Calculated properties

PbPt3S4 (No. 47)
functional: PET-OMAD-S (machine-learned potential)
E_form: -0.34 eV atom⁻¹

Al4PAs3 (No. 160)
functional: PET-MAD-S 1.6 (machine-learned potential)
E_form: -0.64 eV atom⁻¹

WSi (No. 65)
functional: PET-OMat-S (machine-learned potential)
E_form: 0.19 eV atom⁻¹

W2SSe3 (No. 156)
functional: PBE+D3(BJ)
E_form: -0.65 eV atom⁻¹

NiPtAl3 (No. 156)
functional: DFT-LDA
remark: doubtful: it includes the strain energy of another functional's geometry
E_form: -0.81 eV atom⁻¹

V2OsB2 (P4/mnc)
functional: DFT (PBE)
E_form: -0.62 eV atom⁻¹

Ba5V3Cr2O15 (No. 8)
functional: PBE+U
E_form: -2.82 eV atom⁻¹

WAs (No. 109)
functional: rev-vdW-DF2
E_form: 0.25 eV atom⁻¹